Relaxed structures from a DFT study of HfCp(NMe2)3 adsorbed on hydroxylated bixbyite In2O3(111), with 3.4 bridging OH per nm²

They can include metastable forms and reference structures, such as a clean host or a free molecule. Learned potentials proposed many of the starting structures, and made any amorphous part.

A slab (C11H35HfIn48N3O78), relaxed in r2SCAN+rVV10 with the first 49 atoms held:
176
Lattice="14.3236 0 0 -7.1618 12.4046 0 0 0 35" pbc="T T F"
H 4.276 0.312 5.001
H 11.913 3.546 5
H 5.291 8.563 5
H 0.086 6.326 5.257
H -1.729 9.163 5.256
H 1.632 9.319 5.257
O 4.125 0.157 5.938
O 12.12 3.493 5.937
O 5.232 8.755 5.94
O -0.043 6.332 6.211
O 1.694 9.202 6.211
O -1.659 9.272 6.21
O 3.449 5.996 6.622
O -3.696 6.417 6.621
O 0.241 12.394 6.621
O 8.838 3.029 6.812
O 5.363 3.233 6.812
O 7.277 6.14 6.812
O 10.528 0.131 6.859
O 2.008 3.218 6.858
O 8.942 9.053 6.859
In -1.904 5.331 7.169
In 3.492 8.091 7.17
In -1.595 11.385 7.169
In 3.666 1.933 7.328
In 7.031 1.986 7.265
In 10.812 2.209 7.328
In 9.084 5.096 7.264
In 5.364 5.319 7.264
In 7 8.26 7.328
In -0.003 8.269 7.389
In 1.7 5.216 7.525
In -3.497 8.32 7.525
In 1.79 11.269 7.525
In 0.347 2.245 7.673
In -5.394 10.978 7.673
In 5.04 11.583 7.672
O 1.87 0.644 7.817
O 12.826 1.298 7.816
O 6.782 10.46 7.818
O -0.257 4.351 8.133
O 3.517 10.007 8.134
O -3.268 10.448 8.133
O 5.279 0.783 8.196
O 11.002 4.181 8.196
O 5.197 7.437 8.195
O -1.653 7.294 8.305
O 1.667 7.327 8.305
O -0.021 10.185 8.306
O 7.309 2.258 9.322
O 5.462 4.963 9.336
O 8.722 5.23 9.332
O 10.549 1.829 9.518
O 3.481 2.361 9.517
O 7.46 8.219 9.552
O 1.943 4.89 9.691
O -3.907 8.274 9.707
O 1.944 11.631 9.689
O 0.286 2.023 9.838
O -5.552 11.133 9.845
O 5.246 11.651 9.84
In 6.876 10.202 10.139
In 2.054 0.876 10.158
In 5.408 1.297 10.204
In 12.54 1.341 10.166
In 10.491 4.013 10.184
In 5.576 7.082 10.207
In -0.002 4.138 10.305
In -3.536 10.34 10.322
In 3.556 10.336 10.307
In 8.747 1.183 10.441
In 7.17 4.146 10.361
In 3.823 4.23 10.459
In 1.786 6.93 10.454
In 8.917 6.996 10.52
In -2.056 7.412 10.473
In 0.235 10.472 10.477
O -0.302 6.249 10.77
O 1.876 9.029 10.783
O 3.886 0.002 10.931
O 5.182 9.049 10.931
O -1.595 9.504 10.852
O -1.938 3.377 10.95
O 6.875 0.053 11.104
O 10.836 5.892 11.093
O 3.775 6.44 11.129
O 5.609 3.057 11.376
O 8.884 3.31 11.362
O 7.04 6.065 11.384
O 12.655 0.927 12.313
O 1.636 1.03 12.288
O 7.134 10.541 12.27
O 9.127 0.826 12.446
O -3.858 10.187 12.444
O 0.281 3.946 12.47
O 3.341 4.097 12.463
O 3.59 10.665 12.489
O 9.126 7.456 12.618
O 1.487 6.976 12.785
O -1.947 7.541 12.821
In -0.34 6.017 12.939
O 0.341 10.198 12.852
In 2.085 9.092 12.957
In -1.664 3.002 13.104
In 5.324 9.427 13.088
In -3.705 12.365 13.097
In 0.02 0.029 13.244
In 10.688 6.109 13.228
In -1.819 9.635 13.17
In 7.302 0.004 13.29
In 3.503 6.068 13.322
In 8.68 9.422 13.319
In 8.951 2.883 13.425
In 5.234 3.169 13.449
In 10.837 0.168 13.464
In 1.905 2.952 13.455
In 7.29 6.289 13.459
O -1.813 11.692 13.7
O -1.952 4.978 13.806
O 8.949 4.973 13.846
O 3.76 8.151 13.786
O 7.041 2.106 13.896
O 5.483 5.244 13.899
O 6.894 8.318 13.949
O 3.669 1.871 14.047
O 10.891 2.256 14.036
O -5.44 11.492 14.315
O 0.019 1.97 14.408
O 5.475 11.459 14.401
O 2.159 4.815 14.697
O 1.948 11.943 14.713
H -4.372 7.873 14.894
H 0.14 8.05 14.877
O -4.397 8.847 14.964
H -5.106 11.241 15.233
H 0.165 10.459 15.314
H -0.109 1.958 15.363
H -1.275 7.096 15.369
H 5.544 11.321 15.352
H 2.394 4.745 15.627
C -0.674 7.975 15.617
N -1.502 9.187 15.612
H 1.9 12.214 15.634
C -0.663 10.327 16.018
H -1.248 11.246 16.015
H 10.612 4.732 16.135
H 8.537 5.685 16.083
H 8.28 7.436 16.202
N 10.312 6.803 16.333
H -2.264 5.63 16.566
C 8.878 6.602 16.579
H -0.192 7.797 16.587
H 7.949 9.543 16.566
C 10.985 5.573 16.734
Hf -3.347 8.879 16.759
N -4.598 10.66 16.808
H 7.701 11.275 16.809
H 2.384 0.344 16.99
H -0.218 10.181 17.007
C -6.003 10.415 17.111
H -3.141 12.137 17.166
C -4.184 11.919 17.403
H 8.656 6.487 17.653
H 10.804 5.327 17.793
H 8.129 10.259 18.186
H -0.462 8.867 18.459
H -4.306 11.949 18.499
H -1.863 6.614 18.592
C -2.252 7.606 18.748
C -1.515 8.797 18.674
C -2.378 9.877 18.947
H -2.104 10.92 18.971
C -3.585 7.94 19.096
H 9.929 7.242 19.249
C -3.657 9.341 19.232
H -4.535 9.905 19.505

A slab (C11H35HfIn48N3O78), relaxed in r2SCAN+rVV10 with the first 49 atoms held:
176
Lattice="14.3236 0 0 -7.1618 12.4046 0 0 0 35" pbc="T T F"
H 4.276 0.312 5.001
H 11.913 3.546 5
H 5.291 8.563 5
H 0.086 6.326 5.257
H -1.729 9.163 5.256
H 1.632 9.319 5.257
O 4.125 0.157 5.938
O 12.12 3.493 5.937
O 5.232 8.755 5.94
O -0.043 6.332 6.211
O 1.694 9.202 6.211
O -1.659 9.272 6.21
O 3.449 5.996 6.622
O -3.696 6.417 6.621
O 0.241 12.394 6.621
O 8.838 3.029 6.812
O 5.363 3.233 6.812
O 7.277 6.14 6.812
O 10.528 0.131 6.859
O 2.008 3.218 6.858
O 8.942 9.053 6.859
In -1.904 5.331 7.169
In 3.492 8.091 7.17
In -1.595 11.385 7.169
In 3.666 1.933 7.328
In 7.031 1.986 7.265
In 10.812 2.209 7.328
In 9.084 5.096 7.264
In 5.364 5.319 7.264
In 7 8.26 7.328
In -0.003 8.269 7.389
In 1.7 5.216 7.525
In -3.497 8.32 7.525
In 1.79 11.269 7.525
In 0.347 2.245 7.673
In -5.394 10.978 7.673
In 5.04 11.583 7.672
O 1.87 0.644 7.817
O 12.826 1.298 7.816
O 6.782 10.46 7.818
O -0.257 4.351 8.133
O 3.517 10.007 8.134
O -3.268 10.448 8.133
O 5.279 0.783 8.196
O 11.002 4.181 8.196
O 5.197 7.437 8.195
O -1.653 7.294 8.305
O 1.667 7.327 8.305
O -0.021 10.185 8.306
O 7.329 2.238 9.328
O 5.462 4.941 9.324
O 8.721 5.19 9.334
O 10.548 1.835 9.542
O 3.483 2.354 9.519
O 7.447 8.213 9.529
O 1.949 4.902 9.69
O -3.918 8.266 9.68
O 1.964 11.638 9.711
O 0.308 2.034 9.837
O -5.569 11.146 9.842
O 5.237 11.644 9.857
In 12.558 1.36 10.115
In 2.067 0.876 10.152
In 5.41 1.295 10.195
In 10.501 4.033 10.206
In 5.574 7.066 10.202
In 6.878 10.189 10.159
In 0.018 4.157 10.305
In -3.591 10.328 10.295
In 3.548 10.299 10.347
In 7.166 4.119 10.366
In -2.063 7.383 10.445
In 8.758 1.179 10.504
In 3.822 4.229 10.454
In 1.802 6.961 10.483
In 8.902 6.975 10.461
In 0.28 10.463 10.477
O -1.622 9.529 10.736
O -0.279 6.263 10.77
O -1.917 3.397 10.932
O 1.901 9.028 10.864
O 5.194 9.041 10.941
O -3.263 12.383 10.934
O 6.876 0.076 11.113
O 10.834 5.911 11.123
O 3.781 6.417 11.123
O 5.603 3.042 11.375
O 8.896 3.272 11.387
O 7.002 6.018 11.377
O 12.737 0.971 12.238
O 1.67 0.999 12.296
O 7.189 10.474 12.302
O -3.911 10.186 12.449
O 0.293 3.961 12.482
O 3.342 4.081 12.459
O 9.025 7.459 12.47
O 9.125 0.766 12.568
O 3.598 10.652 12.58
O -1.886 7.608 12.744
O 0.309 10.256 12.719
O 1.501 6.979 12.835
In -0.337 6.046 12.942
In -1.808 9.677 12.909
In -1.642 3.08 13.089
In 5.381 9.383 13.09
In -3.697 12.346 13.092
In 2.022 9.112 13.236
In -7.108 12.401 13.193
In 11.001 0.22 13.261
In 3.523 6.06 13.315
In 10.664 6.333 13.314
In 0.05 12.4 13.278
In 5.238 3.175 13.448
In 1.916 2.946 13.47
In 8.973 2.933 13.46
In 7.298 6.274 13.452
In 8.761 9.281 13.458
O -1.985 5.06 13.778
O 3.847 8.115 13.751
O -1.866 11.586 13.775
O 7.053 2.124 13.883
O 8.979 5.024 13.89
O 5.49 5.232 13.902
O 3.69 1.839 14.038
O 10.938 2.236 13.997
O 6.937 8.293 14.047
O 0.045 1.953 14.383
O -5.465 11.407 14.391
O 5.536 11.554 14.35
O 2.225 4.753 14.721
O -4.062 8.137 14.674
H -0.506 8.268 14.655
O 1.15 11.967 15.141
H -0.099 1.958 15.336
H -0.697 9.93 15.286
H -5.391 11.536 15.343
H 5.562 11.515 15.314
H 1.497 7.022 15.422
C -0.188 8.968 15.446
H 8.214 0.444 15.533
N 1.273 9.142 15.481
H 2.468 4.674 15.648
H -4.145 8.024 15.625
H 4.154 9.981 15.769
H 6.026 0.283 15.886
C 1.82 7.881 16.024
H 2.909 7.901 16.003
H 10.923 0.28 16.062
H -0.558 8.546 16.385
C 3.887 10.518 16.668
H 6.316 1.753 16.836
C 3.667 11.912 16.813
C 6.17 0.662 16.898
H 1.473 7.712 17.049
Hf 1.383 10.858 17.017
H 5.217 0.505 17.432
N 0.093 12.396 17.59
C 3.587 9.906 17.903
H -1.468 10.486 17.908
H 3.656 8.85 18.105
C 3.224 12.151 18.134
H -1.532 8.777 18.378
N 0.403 9.652 18.424
H 10.115 0.707 18.543
C -1.04 9.743 18.58
C 3.174 10.91 18.808
C 7.232 0.387 18.985
H 7.419 1.466 19.104
H 0.42 7.671 19.183
H 1.958 8.527 19.313
H 6.253 0.182 19.444
C 0.879 8.658 19.361
H -1.31 10.018 19.611
H 0.817 12.252 19.569
H 2.862 10.754 19.829
H 0.619 8.934 20.397

A slab (C11H35HfIn48N3O78), relaxed in r2SCAN+rVV10 with the first 49 atoms held:
176
Lattice="14.3236 0 0 -7.1618 12.4046 0 0 0 35" pbc="T T F"
H 4.276 0.312 5.001
H 11.913 3.546 5
H 5.291 8.563 5
H 0.086 6.326 5.257
H -1.729 9.163 5.256
H 1.632 9.319 5.257
O 4.125 0.157 5.938
O 12.12 3.493 5.937
O 5.232 8.755 5.94
O -0.043 6.332 6.211
O 1.694 9.202 6.211
O -1.659 9.272 6.21
O 3.449 5.996 6.622
O -3.696 6.417 6.621
O 0.241 12.394 6.621
O 8.838 3.029 6.812
O 5.363 3.233 6.812
O 7.277 6.14 6.812
O 10.528 0.131 6.859
O 2.008 3.218 6.858
O 8.942 9.053 6.859
In -1.904 5.331 7.169
In 3.492 8.091 7.17
In -1.595 11.385 7.169
In 3.666 1.933 7.328
In 7.031 1.986 7.265
In 10.812 2.209 7.328
In 9.084 5.096 7.264
In 5.364 5.319 7.264
In 7 8.26 7.328
In -0.003 8.269 7.389
In 1.7 5.216 7.525
In -3.497 8.32 7.525
In 1.79 11.269 7.525
In 0.347 2.245 7.673
In -5.394 10.978 7.673
In 5.04 11.583 7.672
O 1.87 0.644 7.817
O 12.826 1.298 7.816
O 6.782 10.46 7.818
O -0.257 4.351 8.133
O 3.517 10.007 8.134
O -3.268 10.448 8.133
O 5.279 0.783 8.196
O 11.002 4.181 8.196
O 5.197 7.437 8.195
O -1.653 7.294 8.305
O 1.667 7.327 8.305
O -0.021 10.185 8.306
O 7.313 2.242 9.329
O 5.444 4.947 9.329
O 8.721 5.213 9.329
O 10.549 1.845 9.525
O 3.482 2.343 9.525
O 7.446 8.214 9.525
O 1.941 4.884 9.69
O -3.905 8.277 9.69
O 1.956 11.645 9.69
O 0.292 2.024 9.845
O -5.558 11.136 9.845
O 5.258 11.646 9.844
In 2.058 0.871 10.164
In 5.414 1.28 10.207
In 12.536 1.348 10.164
In 10.503 4.05 10.207
In 5.56 7.072 10.207
In 6.883 10.184 10.164
In 0.001 4.14 10.312
In -3.58 10.33 10.312
In 3.571 10.336 10.312
In 7.159 4.134 10.359
In 8.761 1.197 10.466
In 3.815 4.215 10.466
In 1.785 6.927 10.455
In 8.902 6.99 10.466
In -2.059 7.391 10.456
In 0.265 10.488 10.456
O -0.292 6.256 10.779
O 1.885 9.024 10.779
O -1.601 9.526 10.779
O -1.931 3.393 10.946
O 5.184 9.037 10.946
O -3.261 12.377 10.946
O 6.874 0.046 11.139
O 10.842 5.931 11.138
O 3.761 6.425 11.138
O 5.6 3.042 11.373
O 8.884 3.33 11.373
O 6.993 6.031 11.374
O 12.643 0.947 12.295
O 1.656 0.979 12.296
O 7.177 10.477 12.295
O 9.132 0.841 12.469
O 0.27 3.954 12.489
O 3.321 4.071 12.469
O 9.024 7.49 12.469
O -3.875 10.189 12.488
O 3.595 10.662 12.489
O 1.49 6.977 12.82
O -1.866 7.621 12.82
O 0.369 10.207 12.821
In -0.351 6.03 12.958
In 2.11 9.085 12.958
In -1.767 9.689 12.958
In -1.677 3.044 13.107
In 5.359 9.432 13.108
In -3.691 12.33 13.108
In 7.159 12.403 13.206
In 7.329 0.003 13.331
In 3.497 6.052 13.33
In 10.652 6.346 13.331
In 8.961 2.952 13.442
In 5.234 3.165 13.442
In 7.282 6.287 13.443
In 10.848 0.174 13.463
In 1.886 2.918 13.464
In 8.744 9.31 13.464
O -2.004 5.048 13.792
O 3.788 8.146 13.792
O -1.792 11.612 13.792
O 7.053 2.119 13.9
O 8.957 5.049 13.9
O 5.468 5.234 13.9
O 3.686 1.833 14.03
O 10.888 2.276 14.03
O 6.904 8.293 14.032
O 0.039 1.93 14.384
O -5.514 11.4 14.382
O 5.463 11.476 14.38
O 2.183 4.767 14.722
O -4.125 8.128 14.719
O 1.936 11.913 14.723
H -0.091 1.821 15.354
H 5.617 11.419 15.352
H -5.546 11.566 15.353
H 2.431 4.7 15.649
H 1.869 12.167 15.647
H -4.291 7.956 15.65
H 3.461 0.5 16.13
H 12.166 2.787 16.127
H 5.782 9.142 16.138
H 11.855 1.107 16.499
H 2.142 1.588 16.495
H 7.395 9.716 16.493
H 0.035 3.756 16.663
H -3.866 10.564 16.696
H 3.845 10.602 16.656
C 2.714 0.749 16.892
C 12.305 2.019 16.896
C 6.382 9.659 16.895
N -0.603 1.813 17.205
N 5.857 10.994 17.183
N -5.321 12.016 17.185
C 0.016 3.089 17.537
C -4.511 10.857 17.536
C 4.444 10.906 17.526
H 3.26 1.085 17.788
H 11.738 2.337 17.785
H 6.393 9.025 17.796
H -5.138 10 17.789
H 1.045 2.953 17.878
H 4.062 11.869 17.875
Hf 7.138 12.398 17.98
H -0.538 3.609 18.332
H 4.267 10.165 18.32
H -3.857 11.067 18.396
H -5.912 10.446 20.15
C 1.141 0.267 20.2
C 13.176 0.353 20.205
H 2.181 0.558 20.194
H 12.164 0.73 20.208
C 0.031 1.14 20.222
H 0.071 2.218 20.243
H 5.733 10.549 20.161
C -6.513 11.343 20.174
C 6.4 11.398 20.183

A slab (C11H35HfIn48N3O78), relaxed in r2SCAN+rVV10 with the first 49 atoms held:
176
Lattice="14.3236 0 0 -7.1618 12.4046 0 0 0 35" pbc="T T F"
H 4.276 0.312 5.001
H 11.913 3.546 5
H 5.291 8.563 5
H 0.086 6.326 5.257
H -1.729 9.163 5.256
H 1.632 9.319 5.257
O 4.125 0.157 5.938
O 12.12 3.493 5.937
O 5.232 8.755 5.94
O -0.043 6.332 6.211
O 1.694 9.202 6.211
O -1.659 9.272 6.21
O 3.449 5.996 6.622
O -3.696 6.417 6.621
O 0.241 12.394 6.621
O 8.838 3.029 6.812
O 5.363 3.233 6.812
O 7.277 6.14 6.812
O 10.528 0.131 6.859
O 2.008 3.218 6.858
O 8.942 9.053 6.859
In -1.904 5.331 7.169
In 3.492 8.091 7.17
In -1.595 11.385 7.169
In 3.666 1.933 7.328
In 7.031 1.986 7.265
In 10.812 2.209 7.328
In 9.084 5.096 7.264
In 5.364 5.319 7.264
In 7 8.26 7.328
In -0.003 8.269 7.389
In 1.7 5.216 7.525
In -3.497 8.32 7.525
In 1.79 11.269 7.525
In 0.347 2.245 7.673
In -5.394 10.978 7.673
In 5.04 11.583 7.672
O 1.87 0.644 7.817
O 12.826 1.298 7.816
O 6.782 10.46 7.818
O -0.257 4.351 8.133
O 3.517 10.007 8.134
O -3.268 10.448 8.133
O 5.279 0.783 8.196
O 11.002 4.181 8.196
O 5.197 7.437 8.195
O -1.653 7.294 8.305
O 1.667 7.327 8.305
O -0.021 10.185 8.306
O 7.29 2.246 9.341
O 5.44 4.928 9.326
O 8.7 5.201 9.322
O 10.536 1.84 9.519
O 3.477 2.349 9.542
O 7.463 8.213 9.514
O 1.934 4.874 9.711
O -3.888 8.275 9.69
O 1.953 11.648 9.688
O -5.556 11.13 9.842
O 5.263 11.643 9.839
O 0.292 2.035 9.851
In 2.053 0.863 10.145
In 12.533 1.346 10.149
In 5.404 1.287 10.209
In 10.487 4.04 10.2
In 5.608 7.075 10.177
In 6.888 10.184 10.15
In -0.021 4.168 10.347
In -3.57 10.319 10.31
In 3.574 10.333 10.304
In 7.143 4.133 10.37
In 8.921 6.982 10.444
In 8.748 1.196 10.463
In 3.8 4.217 10.502
In 1.749 6.919 10.465
In -2.031 7.37 10.483
In 0.264 10.488 10.456
O 1.893 9.027 10.76
O -1.597 9.522 10.782
O -1.945 3.375 10.927
O -0.291 6.245 10.86
O 5.203 9.035 10.94
O -3.266 12.373 10.936
O 3.801 6.425 11.042
O 6.863 0.051 11.135
O 10.821 5.928 11.099
O 5.537 3.067 11.393
O 8.87 3.328 11.38
O 6.992 6.028 11.383
O 12.615 0.921 12.281
O 1.648 0.953 12.276
O 7.2 10.475 12.289
O 9.022 7.491 12.447
O 9.11 0.849 12.468
O 0.238 3.953 12.537
O -3.871 10.187 12.489
O 3.602 10.669 12.469
O 3.273 4.177 12.601
O 1.614 6.942 12.733
O -1.863 7.605 12.817
O 0.373 10.197 12.8
In 2.12 9.089 12.936
In -1.758 9.665 12.963
In -1.729 3.036 13.077
In 5.394 9.452 13.095
In -3.667 12.32 13.095
In -0.292 6.044 13.212
In 3.672 6.193 13.154
In 7.142 12.383 13.171
In 10.643 6.338 13.285
In 0.158 12.401 13.33
In 1.835 2.858 13.403
In 7.316 6.307 13.449
In 10.816 0.165 13.454
In 8.957 2.949 13.455
In 5.231 3.176 13.472
In 8.768 9.296 13.471
O -2.107 5.003 13.706
O 3.839 8.196 13.77
O -1.783 11.597 13.78
O 7.037 2.126 13.893
O 8.95 5.044 13.898
O 5.486 5.263 13.892
O 3.667 1.836 13.988
O 6.926 8.311 14.041
O 10.876 2.239 14.054
O -0.028 1.836 14.33
O -5.493 11.412 14.386
O 5.456 11.432 14.383
O -4.141 8.108 14.71
O 1.917 11.883 14.695
H 1.213 8.141 15.025
H -0.054 1.808 15.292
O 1.737 4.062 15.276
H 5.539 11.3 15.333
H -5.432 11.546 15.339
H 2.192 6.709 15.41
H -1.045 8.19 15.361
N 0.088 6.387 15.471
H -4.336 7.938 15.636
H 1.861 12.076 15.636
H -1.99 6.754 15.748
C 1.267 7.232 15.652
H 2.473 3.675 15.782
H -2.535 4.776 15.892
C -1.029 7.234 15.911
H 1.997 1.656 15.997
H 12.53 2.276 16.063
H 1.336 7.589 16.685
C -1.608 3.013 16.832
C -2.069 4.348 16.766
Hf 0.473 4.477 16.962
H -0.931 7.493 16.975
C 1.996 1.63 17.088
H 3.097 5.394 17.317
H 1.212 0.907 17.414
H 2.958 1.183 17.381
N 1.819 2.94 17.674
C -1.789 4.96 18.005
C -1.052 2.799 18.115
H 2.989 6.982 18.087
C 2.708 5.925 18.188
N 1.263 5.769 18.316
H -2.023 5.979 18.27
H -0.613 1.881 18.477
C -1.162 4.001 18.84
C 2.029 2.808 19.103
H 3.228 5.522 19.069
H 3.045 2.449 19.322
H 1.051 7.593 19.347
C 0.798 6.528 19.453
H 1.338 2.077 19.566
H 1.883 3.759 19.613
H -0.28 6.451 19.572
H -0.804 4.162 19.846
H 1.272 6.183 20.387
